{"compound": "ferroelectric orthorhombic HfO2", "system": "interstitial O (O_i), N↑ − N↓ equivalent to 0 μB at q = +2 and 1 μB at q = +1, higher-lying local minimum at q = +1", "method": "DD-r²SCAN", "remark": "a lower electronic state was found; one charge is never the lowest (negative U); such values missed their lab check", "reorganization energy in charge state +2, from the optimized geometry of charge state +1 [eV]": 2.46, "electron–phonon coupling strength (Huang–Rhys factor) in charge state +2, from the geometry of charge state +1": 39, "effective mode energy in charge state +2, one-dimensional +2/+1 configuration coordinate [meV]": 61, "reorganization energy in charge state +1, from the optimized geometry of charge state +2 [eV]": 3.63, "electron–phonon coupling strength (Huang–Rhys factor) in charge state +1, from the geometry of charge state +2": 100, "effective mode energy in charge state +1, one-dimensional +2/+1 configuration coordinate [meV]": 34}
{"compound": "C at the Σ3 (111)[1-10] symmetric tilt grain boundary in bcc Ta", "system": "most stable interstitial site, one solute atom per 0.76 nm²", "method": "r2SCAN", "remark": "this method missed its lab check", "segregation energy with respect to the interstitial solute in bulk Ta (negative if bound) [eV]": -0.82}
{"compound": "non-crystalline In-Ga oxide of metal composition In:Ga = 1:1", "system": "O atom (bonded to 1 In and 2 Ga at 1.78 to 2.14 Å), pristine structure from quench run 8", "method": "HSE06 on r²SCAN geometries", "remark": "such values missed their lab check; a learned potential made the glass", "nuclear quadrupole coupling constant C_Q of ¹⁷O [MHz]": 6.16}
{"compound": "Ag", "space_group": "Fm-3m", "system": "free-standing 1.19 nm thick (111) film, 5 atomic layers, with 6.9 Cl atoms/nm² adsorbed in an ordered layer on the top face, 300 K, current along [10-1]", "method": "PBEsol on rescaled r²SCAN geometries", "remark": "not checked against measurements; the adsorbed atoms are so close that they probably repel and overlap", "ballistic conductance per unit width [G₀/nm]": 9.96, "Sharvin conductance per unit area [×10¹⁵ S/m²]": 0.659, "Sharvin conductance per unit area relative to the bulk value": 0.713, "conductivity relative to bulk at the same constant relaxation time": 0.485, "fraction of the adsorbate-free film's ballistic conductance along the same lattice direction": 0.708}